When MgCd3Hg3Te7 in Cm is calculated with r²SCAN, the lattice constant a is 8.032 Å, the lattice constant b is 4.637 Å and the lattice constant c is 26.55 Å. We ran r²SCAN on the Ni(Au) defect (next to 6 Sb) in Au4GeSb3 in Pm-3m (substituted fraction x = 1/16) and found that its lattice constant a is 5.611 Å, its mean distance from the doped site to its 6 nearest neighbours is 2.531 Å and its change in volume per atom is -1.222 %. When the Cl(Te) defect (site 1 of 2) in Cu2Al2STe3 in C2 (substituted fraction x = 1/12) is calculated with r²SCAN, the lattice constant a is 12.85 Å, the lattice constant b is 5.885 Å, the lattice constant c is 5.900 Å, the mean distance from the doped site to its 4 nearest neighbours is 2.936 Å and the change in volume per atom is 0.498 %. We ran r²SCAN on the Co(Cu) defect in Sc4Rh2AuCu in R-3m (substituted fraction x = 1/4) and found that its lattice constant a is 4.602 Å, its lattice constant c is 22.59 Å, its mean distance from the doped site to its 8 nearest neighbours is 2.752 Å and its change in volume per atom is -0.658 %. We ran r²SCAN on the Ag(Mg) defect in MgSc3Ru2 in P4/mmm (x_Ag = 25%) and found that its lattice constant a is 3.236 Å, its lattice constant c is 10.58 Å, its mean distance from the doped site to its 12 nearest neighbours is 3.189 Å and its change in volume per atom is -2.307 %. We ran r²SCAN on the Te(S) defect (next to 2 Hf and 1 Zr) in a sheet of HfZrS2Se2 (substituted fraction x = 1/12) and found that its lattice constant a is 3.749 Å, its lattice constant b is 12.96 Å, its height between the outermost atoms is 3.547 Å, its mean distance from the doped site to its 3 nearest neighbours is 2.908 Å and its change in area per atom is 0.715 %. When the B(C) defect in RbCuC2 in P4_2/mmc (substituted fraction x = 1/16) is calculated with r²SCAN, the lattice constant a is 4.917 Å, the lattice constant c is 8.335 Å, the mean distance from the doped site to its nearest neighbour is 1.386 Å and the change in volume per atom is 1.035 %. When In6GaAs2Sb5 in Cm is calculated with r²SCAN, the lattice constant a is 7.816 Å, the lattice constant b is 4.513 Å and the lattice constant c is 25.91 Å.